detailed balance with unit sticking on optB88-vdW//rev-vdW-DF2 predicts that cyclic C(CH₃)CH₂CH₂CH₂CH adsorbed on the Pt(111) surface (remark: the same calculation in rev-vdW-DF2 missed its lab check on binding energies) has a common logarithm of the desorption rate coefficient k_des in s⁻¹ at 200 °C of 1.8, a common logarithm of the desorption rate coefficient k_des in s⁻¹ at 300 °C of 4.7 and a common logarithm of the desorption rate coefficient k_des in s⁻¹ at 400 °C of 6.7.
detailed balance with unit sticking on rev-vdW-DF2 predicts that Al(dmap)I2 adsorbed on Al/Ni-terminated NiAl(110) (dmap: 1-dimethylamino-2-propoxide) (remark: this method missed its lab check on binding energies; a bond is so stretched that an adsorbate may be little more than its pieces; some starts fell apart, so it may be short-lived) has a common logarithm of the desorption rate coefficient k_des in s⁻¹ at 200 °C of 0.8, a common logarithm of the desorption rate coefficient k_des in s⁻¹ at 300 °C of 3.9 and a common logarithm of the desorption rate coefficient k_des in s⁻¹ at 400 °C of 6.0.
detailed balance with unit sticking on RPBE//rev-vdW-DF2 gives atomic I adsorbed on Ru(0001) (remark: the same calculation in rev-vdW-DF2 missed its lab check on binding energies) a common logarithm of the desorption rate coefficient k_des in s⁻¹ at 200 °C of -17.0, a common logarithm of the desorption rate coefficient k_des in s⁻¹ at 300 °C of -11.6 and a common logarithm of the desorption rate coefficient k_des in s⁻¹ at 400 °C of -7.8.
detailed balance with unit sticking on optB88-vdW//rev-vdW-DF2 predicts that Zn(N(CH3)2)(C2H5) adsorbed on Mo(110) (remark: the same calculation in rev-vdW-DF2 missed its lab check on binding energies) has a common logarithm of the desorption rate coefficient k_des in s⁻¹ at 200 °C of -11.4, a common logarithm of the desorption rate coefficient k_des in s⁻¹ at 300 °C of -6.4 and a common logarithm of the desorption rate coefficient k_des in s⁻¹ at 400 °C of -2.9.
detailed balance with unit sticking on r2SCAN+rVV10//rev-vdW-DF2 predicts that SiH₃N(C(CH₃)(NCH₃))(CH₃) adsorbed on Si-terminated CoSi₂(111) (remark: the same calculation in rev-vdW-DF2 missed its lab check on binding energies) has a common logarithm of the desorption rate coefficient k_des in s⁻¹ at 200 °C of 6.7, a common logarithm of the desorption rate coefficient k_des in s⁻¹ at 300 °C of 8.8 and a common logarithm of the desorption rate coefficient k_des in s⁻¹ at 400 °C of 10.3.
detailed balance with unit sticking on optB88-vdW//rev-vdW-DF2 predicts that the WI₄ adsorbate on W(110) (remark: the same calculation in rev-vdW-DF2 missed its lab check on binding energies; some starts fell apart, so it may be short-lived) has a common logarithm of the desorption rate coefficient k_des in s⁻¹ at 200 °C of -54.1, a common logarithm of the desorption rate coefficient k_des in s⁻¹ at 300 °C of -41.5 and a common logarithm of the desorption rate coefficient k_des in s⁻¹ at 400 °C of -32.6.
detailed balance with unit sticking on rev-vdW-DF2 gives MoOCl2 adsorbed on Mo/N-terminated β-Mo2N(001) (remark: this method missed its lab check on binding energies; some starts fell apart, so it may be short-lived) a common logarithm of the desorption rate coefficient k_des in s⁻¹ at 200 °C of -33.4, a common logarithm of the desorption rate coefficient k_des in s⁻¹ at 300 °C of -24.3 and a common logarithm of the desorption rate coefficient k_des in s⁻¹ at 400 °C of -17.9.
detailed balance with unit sticking on optB88-vdW//rev-vdW-DF2 predicts that SiH₂Br₂ on Si-terminated hexagonal MoSi₂(101̄1) (remark: the same calculation in rev-vdW-DF2 missed its lab check on binding energies) has a common logarithm of the desorption rate coefficient k_des in s⁻¹ at 200 °C of 10.7, a common logarithm of the desorption rate coefficient k_des in s⁻¹ at 300 °C of 11.6 and a common logarithm of the desorption rate coefficient k_des in s⁻¹ at 400 °C of 12.2.